Simulation summary

When a neutral Hf-on-Ga antisite in Hf4InGa (space group P4/mcc) (24-atom cell) is calculated with HISS, the density of states within about 0.4 eV of the Fermi level is 0.509 states/eV per atom.
We ran HSE03 on Hf3Ge2 (space group P4/mbm) and found that its density of states within about 0.4 eV of the Fermi level is 0.545 states/eV per atom.
We ran DFT (PBEsol) on substitutional phosphorus on the bismuth site in indium bismuthide (space group P4/nmm) (with 6.25% phosphorus) and found that its density of states within about 0.4 eV of the Fermi level is 0.354 states/eV per atom.
We ran MS1 on TaNb$_2$WC$_3$ (space group R3m) and found that its density of states within about 0.4 eV of the Fermi level is 0.409 states/eV per atom.
We ran MS-PBEl on SrPt$_3$Al$_2$ (space group P6/mmm) and found that its density of states within about 0.4 eV of the Fermi level is 0.310 states/eV per atom.
We ran DFT (r2SCAN) on substitutional gallium on the indium site in Gd$_4$RhIn (space group F$\bar{4}$3m) (1-in-4 replacement) and found that its density of states within about 0.4 eV of the Fermi level is 0.858 states/eV per atom, its spin polarisation near the Fermi level is 12.09 %, its net spin moment of the cell is 120.9 μB and its largest spin moment on one atom is 7.517 μB.
When molybdenum is calculated with N12, the density of states within about 0.4 eV of the Fermi level is 0.699 states/eV per atom.
We ran hybrid DFT (HSE06) on Ce substituting for Ba in Ba2CuO3 (space group Immm) (1 in 10) and found that its density of states within about 0.4 eV of the Fermi level is 0.120 states/eV per atom.
We ran DFT (r2SCAN) on Ca$_2$PdZn$_3$Al$_4$ (space group P$\bar{4}$m2) and found that its density of states within about 0.4 eV of the Fermi level is 0.429 states/eV per atom.
When N substituting for C in Mo2PtC (space group P-3m1) (1 in 9) is calculated with SOGGA, the density of states within about 0.4 eV of the Fermi level is 0.704 states/eV per atom.
We ran r2SCAN+rVV10 on substitutional copper on the platinum site (site 2 of 2) in D022 VPt$_3$ (1-in-24 replacement) and found that its density of states within about 0.4 eV of the Fermi level is 0.807 states/eV per atom, its spin polarisation near the Fermi level is 37.35 %, its net spin moment of the cell is 8.253 μB and its largest spin moment on one atom is 1.370 μB.
We ran hybrid DFT (HSE06) on substitutional gold on the rhodium site in ZrRhP (space group Pnma) (1-in-8 replacement) and found that its density of states within about 0.4 eV of the Fermi level is 0.305 states/eV per atom.